First-principles data

1. PdAg (Fd3̄m, cubic): r²SCAN energy per atom referenced to the CuPt-type structure 1.86 meV per atom